Computed values

At the rev-vdW-DF2 level, SiF2N(CH3)2* → SiFN(CH3)2* + F* on the Mo/Si-terminated (110) surface of tetragonal MoSi2 (remark: this method missed its lab check) shows an E_a from the adsorbed reactant of 1.13 eV.
At the LAK on r²SCAN geometries level, an O atom (bonded to 4 In; 3.52 Å from the defect) at interstitial H (charge -1; as H on metal; nearest metals Zn at 1.8 Å, In at 1.9 Å, In at 2.9 Å, In at 3.3 Å and In at 3.4 Å) in amorphous In-Ga-Zn oxide (In:Ga:Zn = 10:1:1) (remark: such values missed their lab check; a learned potential made the glass; the structure isn't a minimum in HSE06; usually not the lowest form at this charge) shows a nuclear quadrupole coupling constant C_Q of ¹⁷O of -2.65 MHz.
According to PBE0-D3(BJ)//ωB97X-D3(BJ), the gas-phase abstraction Si(CH3)3(N(CH3)2) + Br → Si(CH3)3(N(CH2)(CH3)) + HBr has a ΔH_r(T = 298 K) of 7.0 kJ/mol.
At the LAK on r²SCAN geometries level, an O atom (bonded to 4 In; 3.19 Å from the defect) at an O vacancy (charge 0; the missing O was bonded to 3 In; nearest metals In at 1.6 Å, In at 2.2 Å, In at 2.6 Å, In at 2.8 Å and Ga at 3.0 Å) in In-Ga-O in the amorphous phase (In:Ga at. ratio 3:1) (remark: such values missed their lab check; a learned potential made the glass) shows a nuclear quadrupole coupling constant C_Q of ¹⁷O of 3.62 MHz.
According to rev-vdW-DF2, the reaction HCOOH* → HCO* + OH* on Ru(0001) precovered with 1.9 chd per nm² (1.59 nm² cell, chd: 1,3-cyclohexadiene) (remark: this method missed its lab check on clean surfaces' barriers) has an E_a from the adsorbed reactant of 0.24 eV.
According to r²SCAN, the V_Ni–B complex in Ni2Si [No. 62] (the lowest of the inequivalent Ni sites, B next to 8 Ni, one Si atom moved from its own site to a site of Ni, including the vacancy's formation, B taken from α-rhombohedral B, removed Ni referred to the pure element) (remark: not checked against measurements) has an E_sol (no ZPE) of 2.59 eV.
According to harmonic transition-state theory on RPBE//rev-vdW-DF2, *RuH(PF3)2 → *Ru(PF3)2 + *H on the Al/Ru-terminated RuAl(110) facet (remark: a pose with a barely broken bond is lower; the saddle has no imaginary mode on a rigid slab) has a log₁₀(k_−1/s⁻¹), reverse step, per site with θ = 1 for each reacting adsorbate, T = 300 °C of 9.8.
According to PBEsol, rutile TiO2 with 2 Al for Ti and 1 Mo for Ti in 8 formula units (lowest arrangement found, stress-free, space group C2, the ideal rutile cell's axes a ≤ b) (remark: the same calculation in PBEsol on the r2SCAN+rVV10 structure missed its lab check; functionals give different space groups) has an optical dielectric constant ε_opt (E ∥ a) of 6.27, a high-frequency dielectric constant along b of 6.27 and a high-frequency dielectric constant along c of 7.12.